Computed values

Q: What does HSE06 give for ordered Mg₀.₅Cd₁.₅F₃ (space group R32)?
A: The computed band gap is 3.87 eV.